{"compound": "tetragonal GeSb2S4", "space_group": "I-4m2", "method": "MACE-MPA-0 (machine-learned potential)", "cell volume per atom [Å3/atom]": 23.4}
{"compound": "tetragonal KScTi2O6", "space_group": "I-42m", "system": "at 3 GPa", "method": "PBEsol", "cell volume per atom [Å3/atom]": 10.7}